1. Hf3SnN2 (P63/mmc, no. 194), neutral Sn monovacancy (V_Sn), 36-atom cell, from the pure elements: MACE-MPA-0 (machine-learned potential) E_form 1.61 eV
2. ScZrZn2 (Cmcm, no. 63), (010) slab, 9.3 Å film: LDA work function 4.11 eV
3. MgHf3Pd4 (P4/mmm, no. 123), neutral interstitial N atom (N_i), 32-atom cell, from the pure elements: AM05 (remark: doubtful: it includes the strain energy of another functional's geometry) E_form -2.24 eV
4. CsBeBr3 (Cmc21, no. 36), S-on-Br substitution (S_Br) (next to 2 Be), 1 in 18: HSE06 calculated largest energy gap near the Fermi level 3.553 eV, calculated energy gap between occupied and unoccupied states 2.258 eV, total magnetic moment per cell 1 μB, maximum local spin moment 0.498 μB
5. Ca2LaCu (P4mm, no. 99), (110) slab, 5.1 Å film: r2SCAN surface energy σ 0.58 J/m²
6. SnSb3Te6, Se-on-Te substitution (Se_Te) (site 3 of 6) in a sheet, 1 in 12: PBEsol electronic DOS in a window of about ±0.4 eV centered on the Fermi energy 0.368 states/eV per atom
7. Sr2SnSe4 (Ama2, no. 40), Cl-on-Se substitution (Cl_Se) (4-fold site), 1 in 16: WC (remark: doubtful: it includes the strain energy of another functional's geometry) substitutional energy -0.73 eV
8. TaMo3Se6Te2 (P1, no. 1), neutral interstitial Mo (Mo_i), 24-atom cell, from the pure elements: r2SCAN+rVV10 (remark: doubtful: the cells may differ in a second way, such as a distortion that only some of them made, so their differences needn't come from the stated change) E_form 1.50 eV
9. BaPbO2 (Pmc21, no. 26): r2SCAN+D3(BJ) volume 19.7 Å3/atom
10. MgLuAlO4 (R3m, no. 160), neutral O monovacancy (V_O) (next to 1 Al and 3 Mg), 28-atom cell: r2SCAN average nearest-neighbor outward relaxation at the defect site -0.018 Å, largest displacement magnitude among host-lattice atoms 0.028 Å
11. Hf3Zr2CN4 (R3m), neutral Hf vacancy (site 3 of 3), 30-atom cell, from the pure elements: PET-OMAD-S (machine-learned potential) E_form 3.43 eV
12. LaH2Cl (R-3m, no. 166), two-dimensional crystal, 3 layers: rVV10 EA 4.11 eV
13. HfSn2S3Se3 (P3m1, no. 156), As-on-S substitution (As_S) (site 2 of 3), 1 in 12: r2SCAN+D3(BJ) (remark: doubtful: the moment doesn't fit the electron count, so bands are partly filled on this k-mesh) calculated largest energy gap near the Fermi level 0.723 eV, calculated energy gap between occupied and unoccupied states 0.000 eV
14. NbCr6Sn3Ge3 (P3m1, no. 156): r2SCAN volume 15.1 Å3/atom
15. Nb3Mo5CN7 (Pm, no. 6), neutral Mo monovacancy (V_Mo) (site 1 of 5), 32-atom cell: r2SCAN+D3(BJ)-ATM electronic DOS in a window of about ±0.4 eV centered on the Fermi energy 0.378 states/eV per atom
16. Ge5Si (P21/m, no. 11), (001) slab, 9.7 Å film, hydrogen-capped: r2SCAN+SOC EA 3.62 eV
17. VCo2Ga3 (P4/mmm, no. 123): PBEsol (remark: without LO-TO splitting) highest Γ-point phonon frequency 279 cm^-1
18. Mg4IrNiIn2 (P-6m2, no. 187): SevenNet-0 (machine-learned potential) bulk elastic modulus 87 GPa
19. ZrCuGaS3 (Cmcm, no. 63), neutral S antisite on the Cu site (S_Cu), 36-atom cell, from the pure elements: PET-OMAD-S (machine-learned potential) E_form 1.34 eV
20. GdIrIn (P31m), Mn substituting for Ir (next to 6 Gd and 3 In), 1 in 9: PBEsol+DMFT largest local d moment surviving at long times in the paramagnet 3.445 μB, max. instantaneous d moment 3.594 μB
21. Co2Pt2Ni3 (R3m, no. 160), (11-20) slab, 5.2 Å film: PBEsol (remark: doubtful: the cell isn't fully relaxed) work function 4.84 eV
22. ordered Cs0.2Rb0.8Br (I4/mmm, no. 139), (001) slab, 17.3 Å film: HSE06 mean nearest-neighbour (NN) spacing 3.459 Å, geometric slab thickness excluding atomic radii 14.13 Å, shortest interatomic contact 3.412 Å
23. YbZn11 (I41/amd, no. 141), neutral Yb antisite on the Zn site (Yb_Zn) (site 1 of 3), 24-atom cell: PBEsol electronic DOS in a window of about ±0.4 eV centered on the Fermi energy 1.360 states/eV per atom
24. Sc8C3Se3O (R-3m, no. 166), neutral interstitial O (O_i), 30-atom cell: r2SCAN electronic DOS in a window of about ±0.4 eV centered on the Fermi energy 0.318 states/eV per atom